Computed values

crystal; system; method; remark; result
CH3NH adsorbed on the Ni (111) facet; -; rev-vdW-DF2; -; "shortest bond from adsorbate N to surface Ni 1.92 Å; C-H bond length within the adsorbate 1.10 Å; C-N bond length within the adsorbate 1.48 Å; N-H bond length within the adsorbate 1.03 Å"
NF3 adsorbed on bare NiSi(010), in the setting Pnma, whose b is the shortest axis; coverage 0.89 per nm², intact; r²SCAN+rVV10; "the thin slab distorts; the surface is metastable, as it has a lower form; at best metastable, as a reacted form is lower in r2SCAN+rVV10"; "shortest bond from adsorbate N to surface Ni 2.04 Å; largest change in F-N bond length on adsorption 0.013 Å"
HN(CH3)2 adsorbed on Ni-terminated δ-Ni2Si(100) (axes b < a < c); -; rev-vdW-DF2; -; "shortest bond from adsorbate N to surface Ni 2.01 Å; C-N bond length within the adsorbate 1.48 Å"